First-principles data

HfS3 (P2_1/m), two-dimensional structure, 1 ML by PBE+D3(BJ) -> conduction-band effective mass 0.42 mₑ
CoAuSb4 (P2/m) by SevenNet-0 (machine-learned potential) -> ΔEf -0.17 eV/atom